Q: What does BLYP give for LaYSbO4I (I4/mmm) (remark: doubtful: it includes the strain energy of another functional's geometry)?
A: The formation energy is -2.62 eV per atom.

Q: What does BEEF-vdW give for Sc₃SiTe₅Y₂ (C2/m, #12) (remark: doubtful: it includes the strain energy of another functional's geometry)?
A: The formation energy is -1.16 eV per atom.

Task: estimate the HSE06 hybrid DFT result for Ge₃La (R3̄m, #166).
Answer: formation energy -0.49 eV per atom

Task: estimate the vdW-DF-cx result for a 2D sheet of Pd₂S₃ (Pmmn, #59) (1 monolayer).
Answer: formation energy -0.32 eV per atom

Task: estimate the DFT-LDA result for Sr4NbSb3O14 (Cm) (remark: doubtful: it includes the strain energy of another functional's geometry).
Answer: formation energy -2.57 eV per atom

Task: estimate the DFT (PBEsol) result for IrMo₂VZr₂ (Cmcm, #63).
Answer: formation energy -0.39 eV per atom

Q: What does DFT-LDA give for Ba₆HgIn₃Zn₂ (Immm, #71) (remark: doubtful: it includes the strain energy of another functional's geometry)?
A: The formation energy is -0.35 eV per atom.

Task: estimate the r2SCAN+SOC result for As₂Hf₆V (P6̄2m, #189) (remark: doubtful: it includes the strain energy of another functional's geometry).
Answer: formation energy -0.57 eV per atom

Q: What does r2SCAN meta-GGA give for HfPtSe₆Zr (Cm, #8) (remark: doubtful: it includes the strain energy of another functional's geometry)?
A: The formation energy is -1.14 eV per atom.

Task: estimate the r2SCAN meta-GGA result for AuIn₃Ti₄ (P4/mmm, #123).
Answer: formation energy -0.29 eV per atom

Task: estimate the MACE-MPA-0 (machine-learned potential) result for Ag₃Ba₂O₆Sr (C2/m, #12).
Answer: formation energy -1.56 eV per atom

Task: estimate the DFT (PBEsol) result for LaFe2Si (R3m).
Answer: formation energy -0.39 eV per atom

Q: What does PET-OMAD-S+D3(BJ) (machine-learned potential) give for Cd₅S₂Se₃ (I4̄m2, #119)?
A: The formation energy is -0.55 eV per atom.

Q: What does optPBE-vdW give for Mn₂NbZr (P4/mmm, #123) (remark: doubtful: it includes the strain energy of another functional's geometry)?
A: The formation energy is -0.13 eV per atom.

Task: estimate the rev-vdW-DF2 result for a sheet of BiSbTe3 (R3m) (1 layer).
Answer: formation energy -0.10 eV per atom

Task: estimate the HSE06 hybrid DFT result for Bi₂CaO₆Sr (R3, #146).
Answer: formation energy -1.82 eV per atom

Q: What does r2SCAN+SOC give for InPd₄Sb₃ (Imm2, #44) (remark: doubtful: it includes the strain energy of another functional's geometry)?
A: The formation energy is -0.47 eV per atom.

Task: estimate the BLYP result for Pt₁₂W (Im3̄, #204) (remark: doubtful: it includes the strain energy of another functional's geometry).
Answer: formation energy -0.03 eV per atom

Task: estimate the r2SCAN meta-GGA result for Nb₂Si₆Ta (C222, #21).
Answer: formation energy -0.51 eV per atom

Task: estimate the DFT (PBEsol) result for AlAs₃In₄P₂ (Cm, #8).
Answer: formation energy -0.25 eV per atom

Q: What does r2SCAN+rVV10 give for Bi2Ge3O9 (P63/m)?
A: The formation energy is -1.70 eV per atom.

Task: estimate the PET-MAD-S 1.6 (machine-learned potential) result for Al3BAs4 (Cm).
Answer: formation energy -0.35 eV per atom

Task: estimate the HSE06 hybrid DFT result for BiBr₂SbSr₄ (P2₁/m, #11).
Answer: formation energy -1.58 eV per atom

Q: What does r2SCAN meta-GGA give for SrBi2S6 (P-31m)?
A: The formation energy is -0.39 eV per atom.